Simulation summary

| formula | symmetry | case | observed | functional | remark | result |
|---|---|---|---|---|---|---|
| Tl2MnSnCl6 | R-3 | - | - | DFT-HSE06 | not the ground state | CBM effective mass 0.60 m_e |
| Ag2Cu | P4/mmm | - | - | HLE17 | - | density of states within about 0.4 eV of the Fermi energy 0.245 states/eV per atom |
| W4STe7 | Cm | - | - | DFT-HSE06 | - | theoretical largest energy gap near the Fermi level 1.036 eV; theoretical occupied-unoccupied gap 1.036 eV |
| KNaPdS2 | Cmc21 | neutral Pd vacancy (V(Pd)), periodic cell with 50 atoms | - | DFT-r2SCAN | - | maximum spin magnetic moment on a single atom 0.216 μB |
| Ga4As3Sb | Pmm2 | - | GaAs0.75Sb0.25 (alloy, F-43m): band gap 1.08 eV (film, 300 K, photoemission) | DFT-HSE06 | - | theoretical largest energy gap near the Fermi level 0.838 eV; theoretical occupied-unoccupied gap 0.838 eV |
| Mg3YCu3 | P63/m | - | - | HISS | - | density of states within about 0.4 eV of the Fermi energy 0.361 states/eV per atom |
| Sr4BiTe3 | Pm-3m | substitutional I on the Te site (I(Te)), 1/12 substitution | - | TM | doubtful: it includes the strain energy of another functional's geometry | substitutional energy -1.06 eV |
| Cs2Hg3Ge2S8 | P-1 | - | - | DFT-HSE06 | - | formation energy -0.64 eV/atom |